DFT results

TASK on r2SCAN geometries predicts that InGaZnO4 (space group R3m) doped with 1.4×10²¹ cm⁻³ Ce on 11.1% of the In sites (crystalline, separate Ga and Zn layers, periodic dopants (q = 0), undoped r2SCAN cell, w/o SOC) (remark: not checked against measurements; dopant states pin the Fermi level, so the carrier count is an estimate) has a mean energy of the second-lowest majority-spin Ce f level in the conduction band (above the valence band edge) of 4.63 eV, a bottom of the second-lowest majority-spin Ce f level in the conduction band (above the valence band edge) of 4.49 eV, a top of the second-lowest majority-spin Ce f level in the conduction band (above the valence band edge) of 4.80 eV, a filling of the second-lowest majority-spin Ce f level in the conduction band of 0.0 % and a share on Ce of the second-lowest majority-spin Ce f level in the conduction band of 92 %.